First-principles data

| compound | space group | case | functional | surface energy [J m⁻²] |
|---|---|---|---|---|
| Pt1 Rh3 Y2 (0001) | R-3m, #166 | top layer half a layer of Pt, then Y | DFT-r2SCAN | 1.88 |